Relaxed structures from a DFT study of the reaction O-H* + Zr(NMe2)4 → O-Zr(NMe2)3* + HNMe2 (first ligand exchange) on Si(100)-(2×1), with one OH and one H on each dimer, and every OH on the same side of the row

They can include metastable forms, forms that only their symmetry keeps from distorting, and reference structures, such as a clean host or a free molecule. Many lattices were held, and may come from another functional. Learned potentials proposed many of the starting structures, and made any amorphous part.

A slab (8 C, 48 H, 4 N, 4 O, 56 Si and 1 Zr atoms), relaxed in r2SCAN+rVV10 with the first 32 atoms held:
121
Lattice="10.8715 0 0 0 10.8715 0 0 0 32.5" pbc="T T F"
H 0.806 0.806 6.005
H 6.239 0.804 6
H 1.912 1.912 6.005
H 7.35 1.914 6
H 3.524 3.524 6.005
H 8.957 3.522 6
H 4.63 4.63 6.005
H 10.068 4.632 6
H 0.804 6.239 6
H 6.242 6.242 6.005
H 7.348 7.348 6.005
H 1.914 7.35 6
H 3.522 8.957 6
H 8.959 8.959 6.005
H 4.632 10.068 6
H 10.066 10.066 6.005
Si 0 0 6.928
Si 5.436 0 6.928
Si 2.718 2.718 6.928
Si 8.154 2.718 6.928
Si 0 5.436 6.928
Si 5.436 5.436 6.928
Si 2.718 8.154 6.928
Si 8.154 8.154 6.928
Si 4.077 1.359 8.287
Si 9.513 1.359 8.287
Si 1.359 4.077 8.287
Si 6.795 4.077 8.287
Si 4.077 6.795 8.287
Si 9.513 6.795 8.287
Si 1.359 9.513 8.287
Si 6.795 9.513 8.287
Si 8.132 0.023 9.638
Si 5.454 2.699 9.645
Si 10.85 2.741 9.642
Si 8.18 5.41 9.643
Si 2.695 5.456 9.639
Si 0.023 8.129 9.64
Si 5.414 8.175 9.638
Si 2.733 10.857 9.646
Si 1.35 1.367 10.932
Si 4.068 4.078 10.925
Si 6.799 6.796 10.911
Si 9.517 9.514 10.909
Si 6.801 1.366 11.071
Si 9.517 4.071 11.082
Si 1.356 6.783 11.074
Si 4.077 9.514 11.066
Si 10.861 -0.001 12.241
Si 5.449 5.428 12.229
Si 8.165 8.151 12.221
Si 2.714 2.722 12.26
Si 8.175 2.701 12.482
Si 0.008 5.42 12.486
Si 2.72 8.145 12.451
Si 5.452 10.864 12.452
Si 4.029 1.416 13.704
Si 6.739 4.138 13.712
Si 4.152 6.727 13.701
Si 9.452 6.866 13.708
Si 6.896 9.461 13.693
Si 1.288 9.561 13.693
Si 9.554 1.242 13.755
Si 1.419 3.994 13.781
Si 2.242 0.469 14.891
Si 4.946 3.209 14.92
Si 3.254 4.932 14.931
Si 7.629 5.967 14.892
Si 5.937 7.689 14.896
Si 10.348 8.681 14.895
Si 0.502 2.141 14.953
Si 8.594 10.369 15.088
H 2.619 0.107 16.297
H 5.291 2.849 16.332
H 7.949 5.629 16.311
H 10.79 8.275 16.261
H 10.454 5.044 16.445
O 0.123 2.423 16.536
O 2.891 5.398 16.518
O 5.498 8.126 16.451
O 8.161 10.662 16.588
H 3.444 6.13 16.82
H 6.048 8.842 16.802
H 8.065 2.763 17.146
H 0.188 6.533 17.196
C 10.617 5.553 17.398
H 0.637 10.459 17.505
H 9.174 0.17 17.689
H 1.515 4.679 17.749
H 7.23 4.107 17.948
H 9.651 5.685 17.891
C 7.709 3.131 18.117
H 2.609 2.03 18.153
N 0.622 4.736 18.252
H 10.556 9.225 18.344
H 6.933 2.423 18.45
Zr 10.608 2.531 18.449
C 0.063 10.253 18.412
N 9.83 0.341 18.536
N 8.798 3.219 19.077
C 2.6 1.973 19.249
H 0.734 10.334 19.274
H 1.27 6.434 19.362
H 3.025 0.995 19.525
C 0.882 5.42 19.525
H 3.288 2.749 19.624
C 9.023 0.031 19.722
H 8.137 0.667 19.737
H 8.699 9.853 19.706
N 1.257 2.147 19.765
H 1.602 4.846 20.111
H 10.821 5.499 20.091
H 7.93 4.681 20.331
C 8.364 3.669 20.375
H 9.6 0.199 20.639
H 7.594 3.006 20.804
H 9.203 3.702 21.081
C 1.192 2.064 21.203
H 1.523 1.079 21.573
H 0.165 2.215 21.557
H 1.827 2.822 21.693

A slab (8 C, 48 H, 4 N, 4 O, 56 Si and 1 Zr atoms), relaxed in r2SCAN+rVV10 with the first 32 atoms held:
121
Lattice="10.8715 0 0 0 10.8715 0 0 0 32.5" pbc="T T F"
H 0.806 0.806 6.005
H 6.239 0.804 6
H 1.912 1.912 6.005
H 7.35 1.914 6
H 3.524 3.524 6.005
H 8.957 3.522 6
H 4.63 4.63 6.005
H 10.068 4.632 6
H 0.804 6.239 6
H 6.242 6.242 6.005
H 7.348 7.348 6.005
H 1.914 7.35 6
H 3.522 8.957 6
H 8.959 8.959 6.005
H 4.632 10.068 6
H 10.066 10.066 6.005
Si 0 0 6.928
Si 5.436 0 6.928
Si 2.718 2.718 6.928
Si 8.154 2.718 6.928
Si 0 5.436 6.928
Si 5.436 5.436 6.928
Si 2.718 8.154 6.928
Si 8.154 8.154 6.928
Si 4.077 1.359 8.287
Si 9.513 1.359 8.287
Si 1.359 4.077 8.287
Si 6.795 4.077 8.287
Si 4.077 6.795 8.287
Si 9.513 6.795 8.287
Si 1.359 9.513 8.287
Si 6.795 9.513 8.287
Si 8.133 0.025 9.644
Si 5.466 2.699 9.642
Si 10.845 2.737 9.64
Si 8.169 5.409 9.642
Si 2.697 5.46 9.639
Si 0.022 8.141 9.642
Si 5.413 8.174 9.641
Si 2.736 10.845 9.64
Si 1.343 1.345 10.914
Si 4.089 4.087 10.912
Si 6.786 6.788 10.921
Si 9.518 9.524 10.925
Si 6.806 1.366 11.083
Si 9.497 4.061 11.075
Si 1.362 6.801 11.069
Si 4.08 9.513 11.072
Si 2.741 2.692 12.188
Si 8.168 8.138 12.215
Si 10.864 0.006 12.275
Si 5.434 5.435 12.263
Si 10.861 5.43 12.435
Si 8.161 2.706 12.514
Si 2.726 8.154 12.471
Si 5.452 10.867 12.461
Si 1.434 3.991 13.624
Si 4.014 1.421 13.695
Si 9.449 6.847 13.699
Si 6.894 9.44 13.686
Si 1.298 9.57 13.725
Si 9.574 1.273 13.808
Si 6.722 4.144 13.751
Si 4.14 6.74 13.753
Si 2.239 0.493 14.92
Si 0.561 2.228 14.909
Si 4.89 3.229 14.917
Si 3.171 4.914 14.893
Si 7.645 5.963 14.925
Si 5.949 7.688 14.937
Si 10.388 8.615 14.919
Si 8.656 10.301 15.007
H 2.642 0.151 16.313
H 5.147 2.876 16.345
H 8.013 5.644 16.336
H 10.753 8.187 16.302
H 8.762 3.126 16.429
O 2.528 5.172 16.416
H 7.259 2.189 16.465
O 0.249 2.804 16.472
O 5.522 8.149 16.478
O 8.151 10.519 16.545
H 0.82 3.544 16.763
H 6.114 8.802 16.872
H 8.497 0.446 17.11
C 8.009 2.693 17.094
H 3.078 5.632 17.059
H 7.49 3.52 17.605
H 9.781 4.929 17.647
H 0.356 5.938 17.745
H 1.288 9.665 17.709
N 8.612 1.752 18.032
H 10.496 10.078 18.159
C 10.57 5.27 18.327
H 6.74 0.845 18.448
H 3.139 0.321 18.456
C 0.669 10.136 18.489
N 1.063 0.636 18.727
Zr 10.598 2.183 18.775
N 0.421 4.148 18.892
C 7.588 1.303 18.981
H 10.09 5.886 19.107
C 2.43 0.746 19.184
H 2.707 1.796 19.333
H 2.205 5.181 19.392
H 0.769 9.517 19.397
H 7.192 2.138 19.578
H 8.002 0.561 19.667
C 1.405 4.578 19.857
H 2.585 0.215 20.138
H 1.878 3.719 20.342
H 9.167 3.833 20.731
H 0.956 5.198 20.651
N 10.169 1.981 20.785
H 0.193 0.137 21.213
C 9.39 3.017 21.43
C 10.454 0.901 21.699
H 8.428 2.633 21.81
H 9.531 0.417 22.066
H 9.924 3.456 22.289
H 0.126 1.256 22.592

A slab (8 C, 48 H, 4 N, 4 O, 56 Si and 1 Zr atoms), relaxed in r2SCAN+rVV10 with the first 32 atoms held:
121
Lattice="10.8715 0 0 0 10.8715 0 0 0 32.5" pbc="T T F"
H 0.806 0.806 6.005
H 6.239 0.804 6
H 1.912 1.912 6.005
H 7.35 1.914 6
H 3.524 3.524 6.005
H 8.957 3.522 6
H 4.63 4.63 6.005
H 10.068 4.632 6
H 0.804 6.239 6
H 6.242 6.242 6.005
H 7.348 7.348 6.005
H 1.914 7.35 6
H 3.522 8.957 6
H 8.959 8.959 6.005
H 4.632 10.068 6
H 10.066 10.066 6.005
Si 0 0 6.928
Si 5.436 0 6.928
Si 2.718 2.718 6.928
Si 8.154 2.718 6.928
Si 0 5.436 6.928
Si 5.436 5.436 6.928
Si 2.718 8.154 6.928
Si 8.154 8.154 6.928
Si 4.077 1.359 8.287
Si 9.513 1.359 8.287
Si 1.359 4.077 8.287
Si 6.795 4.077 8.287
Si 4.077 6.795 8.287
Si 9.513 6.795 8.287
Si 1.359 9.513 8.287
Si 6.795 9.513 8.287
Si 8.131 0.021 9.644
Si 5.466 2.687 9.637
Si 10.851 2.737 9.642
Si 8.176 5.412 9.643
Si 2.695 5.459 9.637
Si 0.014 8.141 9.643
Si 5.414 8.179 9.641
Si 2.738 10.851 9.644
Si 1.354 1.354 10.926
Si 4.077 4.065 10.896
Si 6.797 6.8 10.916
Si 9.509 9.522 10.934
Si 6.797 1.352 11.084
Si 9.509 4.066 11.075
Si 1.357 6.802 11.062
Si 4.084 9.52 11.076
Si 2.741 2.7 12.225
Si 5.443 5.411 12.205
Si 8.156 8.151 12.25
Si 10.868 0.006 12.264
Si 0.006 5.432 12.447
Si 8.166 2.695 12.485
Si 2.718 8.162 12.455
Si 5.444 10.866 12.492
Si 4.015 1.427 13.741
Si 1.439 4.002 13.671
Si 6.727 4.133 13.698
Si 4.136 6.702 13.664
Si 9.465 6.855 13.707
Si 1.301 9.581 13.726
Si 9.577 1.278 13.779
Si 6.879 9.447 13.755
Si 2.198 0.523 14.935
Si 0.507 2.257 14.948
Si 4.925 3.253 14.923
Si 3.195 4.938 14.923
Si 7.669 5.919 14.894
Si 5.942 7.597 14.863
Si 10.39 8.636 14.928
Si 8.676 10.34 15.021
H 2.538 0.169 16.346
H 5.288 2.949 16.34
H 8.007 5.562 16.302
H 10.776 8.249 16.319
O 2.656 5.306 16.447
O 5.407 7.913 16.436
O 0.118 2.771 16.479
H 4.906 10.33 16.637
O 8.347 10.743 16.57
H 0.679 3.481 16.811
H 4.668 7.325 16.783
H 5.893 0.897 16.928
H 3.208 5.902 17.01
H 7.607 10.312 17.093
C 5.363 0.07 17.421
H 3.065 8.887 17.373
H 1.87 7.634 17.711
H 4.554 0.519 18.022
H 9.389 6.904 18.009
C 2.771 8.126 18.106
N 6.28 10.145 18.227
N 3.857 7.162 18.321
H 7.926 4.936 18.369
H 8.844 8.495 18.56
Zr 5.82 8.142 18.727
H 7.514 0.902 18.788
C 8.817 7.424 18.793
N 7.452 6.941 18.853
H 2.558 5.639 19.048
H 2.477 8.641 19.034
H 6.343 5.171 19.119
C 7.382 5.521 19.125
C 6.909 0.109 19.25
C 3.454 6.202 19.35
H 4.248 5.471 19.533
H 9.344 7.268 19.748
H 6.161 0.588 19.9
H 7.569 10.381 19.884
H 7.813 5.273 20.108
H 4.068 9.928 20.245
H 3.23 6.7 20.305
N 5.46 8.424 20.737
C 4.443 9.38 21.121
H 6.794 7.051 21.585
H 3.576 8.9 21.605
H 4.834 10.13 21.827
C 6.015 7.754 21.89
H 5.247 7.192 22.45
H 6.463 8.471 22.598

A slab (8 C, 48 H, 4 N, 4 O, 56 Si and 1 Zr atoms), relaxed in r2SCAN+rVV10 with the first 32 atoms held:
121
Lattice="10.8715 0 0 0 10.8715 0 0 0 32.5" pbc="T T F"
H 0.806 0.806 6.005
H 6.239 0.804 6
H 1.912 1.912 6.005
H 7.35 1.914 6
H 3.524 3.524 6.005
H 8.957 3.522 6
H 4.63 4.63 6.005
H 10.068 4.632 6
H 0.804 6.239 6
H 6.242 6.242 6.005
H 7.348 7.348 6.005
H 1.914 7.35 6
H 3.522 8.957 6
H 8.959 8.959 6.005
H 4.632 10.068 6
H 10.066 10.066 6.005
Si 0 0 6.928
Si 5.436 0 6.928
Si 2.718 2.718 6.928
Si 8.154 2.718 6.928
Si 0 5.436 6.928
Si 5.436 5.436 6.928
Si 2.718 8.154 6.928
Si 8.154 8.154 6.928
Si 4.077 1.359 8.287
Si 9.513 1.359 8.287
Si 1.359 4.077 8.287
Si 6.795 4.077 8.287
Si 4.077 6.795 8.287
Si 9.513 6.795 8.287
Si 1.359 9.513 8.287
Si 6.795 9.513 8.287
Si 8.126 0.021 9.643
Si 5.455 2.689 9.641
Si 10.85 2.742 9.638
Si 8.172 5.426 9.645
Si 2.695 5.456 9.641
Si 0.014 8.13 9.641
Si 5.417 8.178 9.645
Si 2.752 10.847 9.638
Si 1.373 1.362 10.9
Si 4.072 4.068 10.914
Si 6.798 6.81 10.936
Si 9.494 9.501 10.921
Si 6.783 1.348 11.081
Si 9.509 4.081 11.066
Si 1.357 6.797 11.069
Si 4.093 9.52 11.083
Si 2.725 2.703 12.243
Si 5.445 5.416 12.22
Si 0.026 10.85 12.187
Si 8.142 8.168 12.289
Si 8.147 2.716 12.449
Si 10.869 5.436 12.463
Si 2.731 8.151 12.453
Si 5.446 10.864 12.517
Si 9.593 1.268 13.631
Si 1.422 4.006 13.706
Si 6.726 4.136 13.715
Si 4.147 6.706 13.683
Si 9.453 6.856 13.733
Si 1.303 9.578 13.69
Si 4.009 1.431 13.752
Si 6.869 9.459 13.831
Si 2.183 0.511 14.918
Si 0.462 2.205 14.887
Si 4.922 3.25 14.939
Si 3.19 4.943 14.938
Si 7.659 5.919 14.933
Si 5.921 7.6 14.948
Si 10.405 8.649 14.918
Si 8.737 10.396 14.96
H 2.471 0.143 16.336
H 5.296 2.93 16.349
H 8.006 5.534 16.333
H 10.823 8.309 16.31
O 10.715 2.528 16.41
O 2.648 5.331 16.443
O 8.501 0.077 16.511
O 5.368 7.882 16.504
H 4.75 10.308 16.631
H 6.074 0.613 16.736
H 9.056 0.837 16.737
H 4.667 7.247 16.897
H 0.355 3.136 16.955
H 3.21 5.922 17.019
C 5.316 0.069 17.32
H 4.622 0.821 17.735
H 2.962 8.764 17.736
H 9.314 7.173 17.819
H 1.833 7.437 18.023
H 8.69 8.783 18.22
N 3.889 6.953 18.325
C 2.766 7.897 18.381
N 5.929 10.145 18.354
H 8.076 5.171 18.595
C 8.799 7.76 18.596
H 7.525 0.597 18.744
Zr 5.72 8.174 18.841
N 7.508 7.186 18.909
H 2.727 5.318 19.038
H 4.473 5.117 19.185
C 6.716 0.075 19.271
C 3.663 5.85 19.26
C 7.618 5.817 19.361
H 2.584 8.263 19.403
H 9.461 7.784 19.477
H 6.631 5.397 19.593
H 6.098 0.831 19.785
H 7.169 10.317 20.046
H 8.232 5.735 20.272
H 3.61 6.205 20.3
H 4.076 10.123 20.489
N 5.222 8.395 20.844
C 4.366 9.464 21.314
H 6.297 6.749 21.593
H 3.442 9.08 21.78
C 5.645 7.555 21.942
H 4.872 10.083 22.074
H 4.789 7.092 22.463
H 6.205 8.129 22.699

A slab (8 C, 48 H, 4 N, 4 O, 56 Si and 1 Zr atoms), relaxed in r2SCAN+rVV10 with the first 32 atoms held:
121
Lattice="10.8715 0 0 0 10.8715 0 0 0 32.5" pbc="T T F"
H 0.806 0.806 6.006
H 6.239 0.804 6
H 1.912 1.912 6.006
H 7.35 1.914 6
H 3.524 3.524 6.006
H 8.957 3.522 6
H 4.63 4.63 6.006
H 10.068 4.632 6
H 0.804 6.239 6
H 6.242 6.242 6.006
H 7.348 7.348 6.006
H 1.914 7.35 6
H 3.522 8.957 6
H 8.959 8.959 6.006
H 4.632 10.068 6
H 10.066 10.066 6.006
Si 0 0 6.928
Si 5.436 0 6.928
Si 2.718 2.718 6.928
Si 8.154 2.718 6.928
Si 0 5.436 6.928
Si 5.436 5.436 6.928
Si 2.718 8.154 6.928
Si 8.154 8.154 6.928
Si 4.077 1.359 8.287
Si 9.513 1.359 8.287
Si 1.359 4.077 8.287
Si 6.795 4.077 8.287
Si 4.077 6.795 8.287
Si 9.513 6.795 8.287
Si 1.359 9.513 8.287
Si 6.795 9.513 8.287
Si 8.127 0.019 9.641
Si 5.452 2.691 9.643
Si 10.852 2.742 9.64
Si 8.177 5.422 9.643
Si 2.695 5.456 9.641
Si 0.018 8.129 9.642
Si 5.417 8.179 9.644
Si 2.748 10.852 9.643
Si 1.371 1.368 10.914
Si 4.069 4.07 10.92
Si 6.801 6.807 10.925
Si 9.497 9.5 10.918
Si 6.782 1.344 11.076
Si 9.516 4.081 11.07
Si 1.362 6.796 11.072
Si 4.089 9.52 11.082
Si 5.45 5.421 12.213
Si 0.021 10.847 12.195
Si 2.72 2.716 12.262
Si 8.147 8.158 12.277
Si 8.146 2.711 12.441
Si 0.008 5.436 12.471
Si 2.735 8.15 12.46
Si 5.445 10.86 12.513
Si 9.588 1.274 13.638
Si 1.426 4.022 13.748
Si 6.73 4.131 13.697
Si 4.177 6.722 13.684
Si 9.453 6.849 13.727
Si 1.298 9.574 13.698
Si 4.007 1.425 13.753
Si 6.857 9.427 13.809
Si 2.174 0.512 14.919
Si 0.46 2.201 14.897
Si 4.928 3.247 14.925
Si 3.232 4.97 14.935
Si 7.667 5.897 14.92
Si 10.395 8.643 14.923
Si 8.716 10.376 14.916
Si 5.937 7.585 15.007
H 2.431 0.159 16.346
H 5.298 2.931 16.336
H 8.029 5.462 16.301
H 10.791 8.3 16.318
H 6.05 0.41 16.427
O 10.709 2.479 16.423
O 8.398 0.063 16.484
O 2.801 5.43 16.476
O 5.425 7.801 16.545
H 4.545 10.349 16.451
H 8.97 0.795 16.796
H 3.392 6.086 16.869
H 0.398 2.953 17.047
H 5.768 8.597 17.109
C 5.289 10.854 17.086
H 4.766 0.813 17.587
H 7.081 2.203 17.646
H 9.37 6.911 17.725
H 8.528 3.212 17.755
N 5.879 9.917 18.036
H 7.711 7.343 18.176
C 7.87 2.539 18.33
H 3.998 9.023 18.438
C 8.756 7.386 18.507
H 0.367 8.405 18.474
N 9.169 8.751 18.751
Zr 7.863 10.326 18.789
N 8.592 1.411 18.885
C 4.845 9.476 18.977
H 7.388 3.147 19.115
C 10.537 8.837 19.206
H 10.381 2.437 19.377
H 8.848 6.762 19.413
H 10.832 9.88 19.362
H 4.449 10.315 19.569
H 5.248 8.732 19.668
C 9.584 1.833 19.845
H 10.685 8.298 20.157
H 10.06 0.971 20.323
H 9.143 2.449 20.647
H 6.465 1.155 20.731
N 7.43 10.155 20.803
H 8.29 8.299 21.249
C 6.675 0.343 21.438
C 7.701 9.082 21.73
H 5.708 10.854 21.828
H 6.773 8.625 22.114
H 7.221 0.782 22.29
H 8.262 9.439 22.611

A slab (6 C, 41 H, 3 N, 4 O, 56 Si and 1 Zr atoms), relaxed in r2SCAN+rVV10 with the first 32 atoms held:
111
Lattice="10.8715 0 0 0 10.8715 0 0 0 32.5" pbc="T T F"
H 0.806 0.806 6.005
H 6.239 0.804 6
H 1.912 1.912 6.005
H 7.35 1.914 6
H 3.524 3.524 6.005
H 8.957 3.522 6
H 4.63 4.63 6.005
H 10.068 4.632 6
H 0.804 6.239 6
H 6.242 6.242 6.005
H 7.348 7.348 6.005
H 1.914 7.35 6
H 3.522 8.957 6
H 8.959 8.959 6.005
H 4.632 10.068 6
H 10.066 10.066 6.005
Si 0 0 6.928
Si 5.436 0 6.928
Si 2.718 2.718 6.928
Si 8.154 2.718 6.928
Si 0 5.436 6.928
Si 5.436 5.436 6.928
Si 2.718 8.154 6.928
Si 8.154 8.154 6.928
Si 4.077 1.359 8.287
Si 9.513 1.359 8.287
Si 1.359 4.077 8.287
Si 6.795 4.077 8.287
Si 4.077 6.795 8.287
Si 9.513 6.795 8.287
Si 1.359 9.513 8.287
Si 6.795 9.513 8.287
Si 8.131 0.026 9.642
Si 5.462 2.703 9.643
Si 10.849 2.738 9.643
Si 8.174 5.402 9.639
Si 2.696 5.459 9.643
Si 0.028 8.138 9.64
Si 5.411 8.176 9.638
Si 2.729 10.849 9.643
Si 1.343 1.349 10.929
Si 4.081 4.084 10.922
Si 6.785 6.78 10.904
Si 9.525 9.525 10.914
Si 6.803 1.373 11.078
Si 9.509 4.066 11.079
Si 1.363 6.799 11.077
Si 4.069 9.51 11.069
Si 2.74 2.692 12.217
Si 8.184 8.118 12.182
Si 10.85 0.011 12.278
Si 5.431 5.446 12.259
Si 5.437 0 12.443
Si 8.165 2.712 12.505
Si 0.004 5.429 12.458
Si 2.721 8.155 12.485
Si 6.894 9.428 13.608
Si 4.021 1.415 13.721
Si 1.436 3.983 13.669
Si 6.731 4.16 13.73
Si 9.456 6.86 13.706
Si 1.288 9.582 13.728
Si 9.56 1.28 13.814
Si 4.138 6.734 13.772
Si 2.219 0.503 14.933
Si 4.94 3.218 14.927
Si 3.195 4.892 14.93
Si 7.667 5.956 14.939
Si 5.987 7.69 14.9
Si 10.369 8.647 14.929
Si 0.519 2.236 14.963
Si 8.602 10.302 14.97
H 2.603 0.119 16.328
H 5.294 2.864 16.335
H 8.052 5.592 16.333
H 10.734 8.255 16.325
O 0.133 2.74 16.497
O 2.582 5.164 16.465
O 5.707 8.249 16.48
O 7.988 10.473 16.466
H 5.033 8.948 16.596
H 0.708 3.434 16.844
H 3.193 5.518 17.119
H 3.948 1.015 18.099
H 9.125 1.272 18.142
Zr 7.12 9.609 18.064
H 5.686 1.293 18.292
H 7.407 5.687 18.397
H 3.075 9.54 18.393
N 5.114 10.14 18.407
H 5.968 6.706 18.528
H 9.638 6.739 18.539
C 4.848 0.678 18.638
N 7.785 7.752 18.685
H 4.242 8.254 18.76
C 6.985 6.568 18.907
C 4.027 9.318 18.905
H 9.746 8.458 18.97
C 9.156 7.548 19.112
C 8.943 1.103 19.206
N 8.09 10.824 19.402
H 8.494 2.018 19.626
H 4.694 0.896 19.708
H 9.92 0.971 19.7
H 6.92 6.317 19.979
H 3.851 9.477 19.982
H 9.212 7.273 20.179
C 7.833 10.567 20.805
H 7.174 9.697 20.929
H 7.344 0.553 21.296
H 8.761 10.354 21.36

A slab (6 C, 41 H, 3 N, 4 O, 56 Si and 1 Zr atoms), relaxed in r2SCAN+rVV10 with the first 32 atoms held:
111
Lattice="10.8715 0 0 0 10.8715 0 0 0 32.5" pbc="T T F"
H 0.806 0.806 6.005
H 6.239 0.804 6
H 1.912 1.912 6.005
H 7.35 1.914 6
H 3.524 3.524 6.005
H 8.957 3.522 6
H 4.63 4.63 6.005
H 10.068 4.632 6
H 0.804 6.239 6
H 6.242 6.242 6.005
H 7.348 7.348 6.005
H 1.914 7.35 6
H 3.522 8.957 6
H 8.959 8.959 6.005
H 4.632 10.068 6
H 10.066 10.066 6.005
Si 0 0 6.928
Si 5.436 0 6.928
Si 2.718 2.718 6.928
Si 8.154 2.718 6.928
Si 0 5.436 6.928
Si 5.436 5.436 6.928
Si 2.718 8.154 6.928
Si 8.154 8.154 6.928
Si 4.077 1.359 8.287
Si 9.513 1.359 8.287
Si 1.359 4.077 8.287
Si 6.795 4.077 8.287
Si 4.077 6.795 8.287
Si 9.513 6.795 8.287
Si 1.359 9.513 8.287
Si 6.795 9.513 8.287
Si 8.133 0.022 9.641
Si 5.458 2.697 9.641
Si 10.848 2.74 9.643
Si 8.178 5.409 9.64
Si 2.696 5.458 9.641
Si 0.024 8.131 9.638
Si 5.414 8.176 9.641
Si 2.735 10.854 9.644
Si 1.35 1.359 10.927
Si 4.077 4.078 10.918
Si 6.799 6.791 10.912
Si 9.516 9.51 10.913
Si 6.799 1.362 11.073
Si 9.511 4.072 11.08
Si 1.36 6.793 11.073
Si 4.078 9.517 11.071
Si 2.724 2.715 12.235
Si 5.45 5.429 12.233
Si 8.173 8.135 12.225
Si 10.865 10.86 12.246
Si 8.16 2.706 12.483
Si 0.005 5.43 12.471
Si 2.723 8.154 12.462
Si 5.446 10.87 12.464
Si 9.574 1.27 13.744
Si 4.018 1.426 13.711
Si 1.429 4.004 13.719
Si 6.731 4.141 13.726
Si 4.156 6.729 13.703
Si 9.456 6.857 13.724
Si 6.885 9.435 13.69
Si 1.296 9.572 13.717
Si 2.227 0.497 14.912
Si 0.513 2.202 14.936
Si 4.91 3.24 14.916
Si 3.209 4.954 14.926
Si 7.652 5.943 14.928
Si 5.944 7.662 14.923
Si 10.378 8.653 14.935
Si 8.639 10.341 14.978
H 2.596 0.138 16.317
H 5.223 2.898 16.333
H 8.014 5.578 16.336
H 10.755 8.28 16.335
O 0.103 2.592 16.47
O 2.742 5.39 16.466
O 5.464 8.094 16.463
O 8.066 10.595 16.504
H 3.303 6.051 16.887
H 6.015 8.775 16.867
H 8.451 0.407 17.121
H 7.76 3.081 17.177
H 6.654 1.751 17.521
H 0.418 5.523 17.578
C 7.425 2.394 17.967
H 0.418 0.013 18.053
H 9.823 6.357 18.142
Zr 10.387 2.591 18.35
N 8.54 1.601 18.477
C 10.669 5.726 18.456
H 6.946 2.998 18.754
H 1.993 10.812 18.852
C 0.925 0.137 19.024
N 10.213 4.491 19.062
H 7.345 10.859 19.15
H 0.404 6.316 19.162
C 8.105 0.691 19.524
N 0.691 1.462 19.569
H 0.537 10.218 19.687
H 8.951 0.109 19.897
H 8.49 5.312 19.988
C 9.378 4.706 20.227
H 7.657 1.23 20.375
H 9.025 3.75 20.637
H 2.431 1.543 20.767
C 1.339 1.665 20.843
H 9.927 5.224 21.029
H 1.138 2.673 21.215
H 0.984 0.943 21.596

A slab (6 C, 41 H, 3 N, 4 O, 56 Si and 1 Zr atoms), relaxed in r2SCAN+rVV10 with the first 32 atoms held:
111
Lattice="10.8715 0 0 0 10.8715 0 0 0 32.5" pbc="T T F"
H 0.806 0.806 6.005
H 6.239 0.804 6
H 1.912 1.912 6.005
H 7.35 1.914 6
H 3.524 3.524 6.005
H 8.957 3.522 6
H 4.63 4.63 6.005
H 10.068 4.632 6
H 0.804 6.239 6
H 6.242 6.242 6.005
H 7.348 7.348 6.005
H 1.914 7.35 6
H 3.522 8.957 6
H 8.959 8.959 6.005
H 4.632 10.068 6
H 10.066 10.066 6.005
Si 0 0 6.928
Si 5.436 0 6.928
Si 2.718 2.718 6.928
Si 8.154 2.718 6.928
Si 0 5.436 6.928
Si 5.436 5.436 6.928
Si 2.718 8.154 6.928
Si 8.154 8.154 6.928
Si 4.077 1.359 8.287
Si 9.513 1.359 8.287
Si 1.359 4.077 8.287
Si 6.795 4.077 8.287
Si 4.077 6.795 8.287
Si 9.513 6.795 8.287
Si 1.359 9.513 8.287
Si 6.795 9.513 8.287
Si 8.132 0.021 9.641
Si 5.458 2.697 9.64
Si 10.848 2.741 9.642
Si 8.177 5.41 9.64
Si 2.696 5.458 9.641
Si 0.024 8.131 9.638
Si 5.415 8.176 9.641
Si 2.736 10.854 9.644
Si 1.351 1.362 10.924
Si 4.076 4.078 10.917
Si 6.799 6.792 10.914
Si 9.514 9.508 10.913
Si 6.796 1.361 11.073
Si 9.511 4.074 11.079
Si 1.36 6.795 11.073
Si 4.079 9.517 11.071
Si 2.724 2.715 12.236
Si 5.447 5.428 12.232
Si 8.173 8.134 12.231
Si 10.866 10.862 12.239
Si 8.158 2.706 12.478
Si 0.006 5.431 12.47
Si 2.725 8.155 12.462
Si 5.445 10.869 12.468
Si 9.574 1.271 13.734
Si 4.014 1.425 13.717
Si 1.43 4.005 13.717
Si 6.728 4.138 13.722
Si 4.154 6.728 13.706
Si 9.458 6.854 13.729
Si 6.884 9.434 13.696
Si 1.298 9.578 13.711
Si 2.218 0.501 14.919
Si 0.504 2.208 14.933
Si 4.911 3.238 14.918
Si 3.211 4.951 14.93
Si 7.651 5.935 14.927
Si 5.946 7.655 14.924
Si 10.384 8.657 14.928
Si 8.647 10.341 14.971
H 2.583 0.133 16.322
H 5.228 2.895 16.335
H 7.995 5.558 16.335
H 10.773 8.304 16.328
O 0.07 2.612 16.453
O 2.749 5.383 16.473
O 5.472 8.072 16.47
O 8.092 10.596 16.506
H 3.31 6.045 16.892
H 6.039 8.733 16.887
H 8.485 0.405 17.112
H 7.638 3.067 17.262
H 0.361 5.598 17.392
H 6.658 1.625 17.526
H 9.734 6.496 17.717
C 7.356 2.317 18.016
C 10.52 5.876 18.174
Zr 10.283 2.755 18.307
H 0.489 0.246 18.364
N 8.534 1.618 18.521
H 6.807 2.84 18.815
N 9.96 4.7 18.81
H 2.153 0.481 18.911
H 0.185 6.507 18.902
C 1.101 0.585 19.216
H 7.496 10.76 19.169
H 8.129 5.592 19.403
C 8.184 0.657 19.554
N 0.771 1.95 19.586
C 8.975 5.024 19.822
H 9.08 0.154 19.926
H 0.914 10.752 20.041
H 8.568 4.111 20.277
H 7.686 1.143 20.408
H 2.657 2.422 20.412
H 9.411 5.629 20.632
C 1.586 2.448 20.669
H 1.318 3.483 20.896
H 1.455 1.849 21.583
